When alpha-germanium monotelluride (No. 160) (+5.4% [112̄0]/[11̄00] shear strain) is calculated with DFT-PBEsol, the energy difference ΔE with respect to the unstrained lattice is 10.01 meV per atom and the stress in shear is 2.171 GPa.
When NbPt₂ (No. 71) ((001) plane strained biaxially by +1.6%) is calculated with DFT-r2SCAN, the first-shell Nb bond distance (max.) is 2.852 Å and the ε⊥ (normal to the (001) plane) is -1.184 %.